DFT results

TaPO5 in C2/c, -3.6% biaxial strain in the (100) plane; DFT-r2SCAN; longest P bond length in the first coordination shell: 1.532 angstrom; out-of-plane strain ε⊥ for the (100) orientation: 0.609 %
PdNi2 in No. 71; WC; magnetic moment: 0.55 Bohr magnetons per atom